Computed values

PBE gives chalcopyrite AgGaSe2 (under biaxial strain of -2.4% in the (001) plane) an E_strained − E_unstrained of 5.243 meV atom⁻¹ and an average of the two in-plane principal stresses (tension taken as positive) of -1.329 GPa.
PBE+D3(BJ) gives PbTiCSn in Pmm2 (at 1 GPa) a maximum first-shell Sn–neighbour separation r_max of 2.145 Å and a (V − V_0)/V_0 of -1.423 %.